Computed values

Ga6S5Se, sheet / HSE06@PBE (remark: doubtful) / E_vac − E_VBM 6.39 eV